DFT results

Within GGA-PBE, ordered ZnSe$_{0.5}$Te$_{0.5}$ in P3m1 (+1% axial strain in the [0001] direction) is found to have a lowest ω$_{opt}$(Γ) (< 0 if imaginary) of 44.54 1/cm.
Within PET-OMat-S (machine-learned potential), RuCoPtSi$_6$ in Imm2 is found to have a lowest ω$_{opt}$(Γ) (< 0 if imaginary) of 82.93 1/cm.
FeCo$_4$Ni in P3m1 was studied in EAM (force field), where its lowest ω$_{opt}$(Γ) (< 0 if imaginary) equals 62.55 1/cm.
orthorhombic perovskite KNbO$_3$ was studied in GGA-PBEsol, where its lowest ω$_{opt}$(Γ) (< 0 if imaginary) equals -52.43 1/cm and its direction-averaged optical dielectric constant equals 5.585. When it is measured, the electronic permittivity is 4.69.
rutile-type FeF$_2$ (+1.12% [110]/[001] shear strain) was studied in MACE-MPA-0 (machine-learned potential), where its lowest ω$_{opt}$(Γ) (< 0 if imaginary) equals 71.69 1/cm.
Within PET-MAD-S 1.6 (machine-learned potential), In$_5$PNSb$_3$ in R3m is found to have a lowest ω$_{opt}$(Γ) (< 0 if imaginary) of 21.11 1/cm.
CdHg$_2$S$_3$ in P3m1 was studied in SevenNet-0+D3(BJ) (machine-learned potential), where its lowest ω$_{opt}$(Γ) (< 0 if imaginary) equals 17.92 1/cm.
In2Te5 in I4/m was studied in GGA-PBEsol, where its lowest ω$_{opt}$(Γ) (< 0 if imaginary) equals 39.38 1/cm.